Simulation summary

* monoclinic zirconium(IV) oxide, Al$_{Zr}$-Ge$_{Zr}$, charge -3, atom: Ge with 3 O at 1.97 to 2.02 Å, part of the defect: r2SCAN ΔSCF (remark: such values missed their lab check) ΔE$_B$(Ge 2p) relative to Ge_Zr (q = 0) -2.16 eV, initial-state component of the Ge 2p XPS chemical shift, referenced to germanium substituting for zirconium in the 0 charge state -2.21 eV, final-state relaxation contribution to the Ge 2p BE shift (reference: Ge on the Zr sublattice at charge 0) 0.05 eV